{"formula": "monoclinic HfO2", "sg": "P21/c", "case": "F on O's site next to interstitial H, on the O site with 3 Hf neighbours at a mean 2.08 Å, net spin 1 μB at charge +1 and 0 μB at charge 0, in a metastable form at charge 0", "xc": "HISS", "remark": "one charge is never the lowest (negative U); a lower electronic state was found; such barriers missed their lab check, and real ones can be far lower", "electron capture barrier E_b (classical, CCD, initial charge state q = +1) [eV]": 0.05, "nonradiative electron capture barrier in the Marcus approximation, charge state +1 before capture [eV]": 0.05}